## HfLu2Au (P4/mmm)
MS-B86bl results
mean atomic volume: 23.2 A^3/atom

## Bi3Ba2 (Immm, no. 71), +2% equibiaxial strain in (001)
v2-sregTM results
density of states N(E) averaged over approximately EF ± 0.2 eV: 0.487 states/eV per atom

## Mg2TeSe (P4/mmm, no. 123)
r2SCAN+D4 results
calculated band-gap energy: 1.32 eV

## Y5Mg (P-6m2)
DFT-PBEsol results
elastic stiffness coefficient c33: 74.59 GPa
elastic stiffness coefficient c44: 20.07 GPa
ħω_p (directional average): 2.619 eV
ħω_p,ab: 2.883 eV
Drude plasma frequency for light polarized along c: 1.988 eV
directionally averaged resistivity–mean free path product: 17.00 10⁻¹⁶ Ω m²

## SnCuSbTe (R3m, no. 160)
DFT-HSE06 results
mean atomic volume: 30.2 A^3/atom

## Sn7C (Pm, no. 6)
DFT (LDA) results
E_form: 0.43 eV/atom

## HfMoSi2C4 (P3m1), +1% biaxial strain in the (0001) plane
DFT-r2SCAN results
remark: without LO-TO splitting
highest phonon wavenumber at q = 0 (without LO–TO splitting): 886 cm^-1

## GaInSc2N4 (P2/m, no. 10)
DFT-PBEsol results
mean atomic volume: 11.1 A^3/atom

## VLiS3 (P1, no. 1)
M11 results
calculated band-gap energy: 6.60 eV

## VTa2NbC4 (Pmmm)
DFT-PBEsol results
remark: without LO-TO splitting
highest phonon wavenumber at q = 0 (without LO–TO splitting): 728 cm^-1

## Al2Sc6CO (Fm-3m, no. 225)
HSEsol results
density of states N(E) averaged over approximately EF ± 0.2 eV: 0.402 states/eV per atom
shear modulus (VRH average): 91.89 GPa
Hill-averaged Young's modulus: 217.0 GPa
elastic stiffness coefficient c11: 236.6 GPa
elastic stiffness coefficient c12: 51.71 GPa
elastic stiffness coefficient c44: 91.51 GPa

## Sb2Se3 (P21/m, no. 11)
DFT-HSE06 results
calculated band-gap energy: 0.34 eV
experiment: Sb2Se3 (Pnma): band gap 1.2 eV (300 K)

## Ga2S2Te (I41md, no. 109)
PET-OMAD-S (machine-learned potential) results
mean atomic volume: 25.1 A^3/atom

## InLi2BS4 (I-4, no. 82)
PET-OMat-S (machine-learned potential) results
mean atomic volume: 19.1 A^3/atom

## BaSi6N8O (Imm2, no. 44), -1.2% equibiaxial strain in (001)
DFT-PBEsol results
total (electronic + ionic) dielectric constant: 13.2

## Co2Ti2Dy (I4/mmm, no. 139), under uniaxial strain of +1.5% in the [100] direction, other dimensions fixed
SevenNet-0 (machine-learned potential) results
remark: doubtful: it relaxed to a cell whose proportions differ from the given one's by over 8%
E_strain: 1.883 meV/atom
longitudinal stress in uniaxial tension (+) or compression (−): 2.384 GPa